DFT results

Formula; Symmetry; Case; Theory; Remark; Shortest Nb-N distance (among the unstrained crystal's neighbours, at the highest stress) [Å]; Longest Nb-N distance (among the unstrained crystal's neighbours, at the highest stress) [Å]
niobium nitride (NbN); Fm-3m; sheared along [1-10] on the (110) plane with hydrostatic pressure held at 8 GPa, remaining stresses relaxed, stress and strain referenced to the hydrostatically compressed crystal; DFT-r2SCAN; in r2SCAN the structure is unstable, or nearly so, even before it's strained; 2.08; 2.44